{"compound": "AlSbSiSe", "space_group": "P3m1", "method": "RPA@r2SCAN", "formation energy from the elements [eV/atom]": -0.4}
{"compound": "CdLiCsTe₂", "space_group": "I4̄m2", "method": "MACE-MPA-0+D3(BJ) (machine-learned potential)", "formation energy from the elements [eV/atom]": -0.9}
{"compound": "Sn₃Pd₆SrBa₂", "space_group": "C2/m", "method": "BLYP", "formation energy from the elements [eV/atom]": -0.7}
{"compound": "NbScO₄", "space_group": "C2/c", "method": "optPBE-vdW", "formation energy from the elements [eV/atom]": -3.3}
{"compound": "RuBa₂BO₆", "space_group": "Fm3̄m", "method": "HSE06", "remark": "not the ground state", "formation energy from the elements [eV/atom]": -1.6}
{"compound": "LuSbS₄", "space_group": "C2/c", "method": "PBEsol", "remark": "doubtful: it relaxed to a cell whose proportions differ from the given one's by over 8%", "formation energy from the elements [eV/atom]": -0.8}
{"compound": "AgCu₃InMg", "space_group": "R3m", "method": "r2SCAN-L", "formation energy from the elements [eV/atom]": 0.0}
{"compound": "HfCuYS₄", "space_group": "Imma", "method": "GAM", "remark": "doubtful: it includes the strain energy of another functional's geometry", "formation energy from the elements [eV/atom]": -1.1}
{"compound": "AlAcTe₂", "space_group": "P2₁/m", "method": "PET-OMat-S (machine-learned potential)", "formation energy from the elements [eV/atom]": -1.0}
{"compound": "Ni₅Ag₂", "space_group": "I4/mmm", "method": "MACE-MPA-0 (machine-learned potential)", "formation energy from the elements [eV/atom]": 0.1}
{"compound": "PbGa₂Br₆", "space_group": "R3", "method": "LDA", "remark": "doubtful: it includes the strain energy of another functional's geometry", "formation energy from the elements [eV/atom]": -1.0}
{"compound": "Al₃Ni₂Pd", "space_group": "P4/mmm", "method": "r2SCAN+rVV10", "formation energy from the elements [eV/atom]": -0.7}
{"compound": "ZnTiGe", "space_group": "P6̄m2", "method": "LDA", "formation energy from the elements [eV/atom]": -0.3}
{"compound": "ZrCo₂Sc", "space_group": "Fm3̄m", "method": "PBEsol", "formation energy from the elements [eV/atom]": -0.4}
{"compound": "GaHI", "space_group": "Immm", "method": "PBEsol", "formation energy from the elements [eV/atom]": -0.3}
{"compound": "ZrTaC₂", "space_group": "P6̄", "method": "HSE06", "remark": "doubtful: it includes the strain energy of another functional's geometry", "formation energy from the elements [eV/atom]": -0.1}
{"compound": "GaRhRuZr", "space_group": "F4̄3m", "method": "TPSS", "formation energy from the elements [eV/atom]": -0.8}
{"compound": "V₂InAlO₈", "space_group": "C2/m", "method": "PBEsol", "formation energy from the elements [eV/atom]": -2.4}
{"compound": "Zn₃La₃Si₂Ge", "space_group": "R32", "method": "OFR2", "formation energy from the elements [eV/atom]": -0.7}
{"compound": "Ba2Bi2O2S3", "space_group": "C2/m", "method": "LDA", "remark": "doubtful: it includes the strain energy of another functional's geometry", "formation energy from the elements [eV/atom]": -1.7}
{"compound": "SnLaNaO₄", "space_group": "P4/nmm", "method": "MACE-MPA-0 (machine-learned potential)", "formation energy from the elements [eV/atom]": -2.4}
{"compound": "GaInRbCsO₄", "space_group": "I4̄", "method": "MACE-MPA-0 (machine-learned potential)", "formation energy from the elements [eV/atom]": -1.8}
{"compound": "LuOI", "space_group": "P4/nmm", "method": "LDA", "remark": "doubtful: it includes the strain energy of another functional's geometry", "formation energy from the elements [eV/atom]": -3.0}
{"compound": "SnZnIn₂N₄", "space_group": "Pm", "method": "WC", "remark": "doubtful: it includes the strain energy of another functional's geometry", "formation energy from the elements [eV/atom]": 0.0}